{"compound": "intermetallic ZrAgAl", "space_group": "P6₃/mmc", "method": "rev-vdW-DF2", "density of states within about 0.2 eV of the Fermi energy [states/eV per atom]": 0.899}
{"compound": "ordered Cd₀.₅Hg₀.₅S", "space_group": "Pna2₁", "method": "rev-vdW-DF2", "calculated widest band gap in the vicinity of the Fermi level [eV]": 0.226, "calculated E_gap (HOMO-LUMO) [eV]": 0.226}
{"compound": "hafnium molybdenum zirconium oxide HfMoZr₆O₁₆", "space_group": "I222", "method": "DFT-PBEsol", "formation energy from the elements [eV atom⁻¹]": -3.28}
{"compound": "Sr₂ScSbO₆", "space_group": "C2/m", "system": "neutral oxygen vacancy (4-fold site), 30-atom supercell, referenced to the pure elements", "method": "DFT-HSE06", "remark": "doubtful: it includes the strain energy of another functional's geometry", "defect formation enthalpy ΔH_f [eV]": 4.26}
{"compound": "Mg2Sc3Pd3", "space_group": "P63/mcm", "system": "neutral Sc vacancy, 32-atom cell, from the pure elements", "method": "DFT-r2SCAN", "defect formation enthalpy ΔH_f [eV]": 2.82}
{"compound": "silver zinc telluride AgZnTe₂", "space_group": "I4̄2d", "system": "(110)-oriented surface, 8.8 Å thick film", "method": "DFT-HSE06", "density of states within about 0.2 eV of the Fermi energy [states/eV per atom]": 0.425}
{"compound": "intermetallic TaIr₂Cu", "space_group": "P4/mmm", "system": "hafnium replacing tantalum, 1/8 substitution", "method": "DFT (LDA)", "density of states within about 0.4 eV of the Fermi energy [states/eV per atom]": 0.272}
{"compound": "Y5RhAu4", "space_group": "P4/mmm", "method": "DFT-r2SCAN", "cell parameter a [Å]": 3.554, "lattice parameter c [Å]": 17.76}
{"compound": "thallium zirconium bromide Tl₂ZrBr₆", "space_group": "R3̄", "method": "DFT-HSE06", "calculated bandgap energy [eV]": 3.59}
{"compound": "europium palladium phosphide EuPdP", "space_group": "P6₃/mmc", "system": "(112̄0)-oriented surface, 6.2 Å thick film", "method": "DFT-PBEsol", "γ_surf [J/m2]": 1.43}
{"compound": "Ca4TeSF4", "space_group": "Cmmm", "method": "PET-MAD-S 1.6 (machine-learned potential)", "volume per atom [Å³ per atom]": 18.2}
{"compound": "scandium ruthenium carbide ScRuC₂", "space_group": "P4/nmm", "method": "SevenNet-0 (machine-learned potential)", "volume per atom [Å³ per atom]": 11.6}
{"compound": "ordered In₀.₂₅Ga₀.₇₅Te₀.₂₅Se₀.₇₅", "space_group": "P1", "system": "neutral gallium vacancy (site 5 of 6), cell size N_atoms = 32", "method": "HSE06+D3(BJ)", "calculated widest band gap in the vicinity of the Fermi level [eV]": 1.189, "calculated E_gap (HOMO-LUMO) [eV]": 0.000}
{"compound": "cobalt(II) telluride (CoTe)", "space_group": "P4/nmm", "system": "nanosheet, 1L", "method": "rVV10", "density of states within about 0.2 eV of the Fermi energy [states/eV per atom]": 1.293}
{"compound": "ScTi4Rh5", "space_group": "P4/mmm", "system": "(101) surface, 11.7 Å film", "method": "DFT-PBEsol", "γ_surf [J/m2]": 2.33}
{"compound": "BaBePH", "space_group": "P3m1", "system": "(11-20) surface, 13.9 Å film", "method": "r2SCAN+D4", "γ_surf [J/m2]": 0.66}